{"formula": "TiHf₂O₆", "sg": "C2/m", "xc": "DFT-r2SCAN", "total magnetic moment per atom [μB/atom]": 0.00}
{"formula": "Ta₂Ti₂Sr₂NaKN₈", "sg": "P4/nmm", "xc": "DFT-r2SCAN", "total magnetic moment per atom [μB/atom]": 0.00}
{"formula": "FeMnB", "sg": "Fmmm", "xc": "revTPSS", "formation energy [eV atom⁻¹]": -0.38}
{"formula": "Rb2Mg7Mo12O32", "sg": "P3m1", "xc": "DFT-r2SCAN", "D_calc [g/cm³]": 5.23, "energy relative to competing phases [meV/atom]": 39, "cohesive energy [eV atom⁻¹]": 5.59, "electronic density of states at the Fermi level N(EF) [per eV per atom]": 0.30}
{"formula": "In₃Sc₈Ca₃S₁₆(10-10)", "sg": "P6₃/mmc", "xc": "r²SCAN+rVV10", "WF [eV]": 3.73}
{"formula": "HfS2", "sg": "P63mc", "xc": "G0W0@r²SCAN (with r²SCAN's spin-orbit coupling added)", "calculated G0W0+SOC direct band gap [eV]": 3.20, "smallest vertical gap minus band gap by single-shot GW including spin-orbit effects [eV]": 0.77}
{"formula": "Nb₂TiScC₃N", "sg": "R3m", "xc": "DFT-r2SCAN", "total magnetic moment per atom [μB/atom]": 0.00}
{"formula": "SrPd9Hg2", "sg": "I4/mmm", "case": "interstitial H", "xc": "DFT-r2SCAN", "Eb of one added H atom [eV]": 0.65, "volume occupied by a single inserted H atom [Å³]": 3.3, "change in total magnetization of the cell upon insertion of one H atom [Bohr magnetons]": 0.00}
{"formula": "Pt₄YK", "sg": "R-3m", "xc": "DFT-PBEsol", "K0 [GPa]": 135}
{"formula": "TiYSi", "sg": "I4/mmm", "xc": "DFT-r2SCAN", "D_calc [g/cm³]": 4.40, "energy relative to competing phases [meV/atom]": 10, "cohesive energy [eV atom⁻¹]": 5.22, "electronic density of states at the Fermi level N(EF) [per eV per atom]": 0.46}
{"formula": "CaBa₂Li₄Si₂N₆", "sg": "C2/m", "xc": "DFT-r2SCAN", "volume [Å^3/atom]": 12.9}
{"formula": "Ti₆Mg₂₂O₂₇", "sg": "P-1", "xc": "DFT-r2SCAN", "volume [Å^3/atom]": 9.5}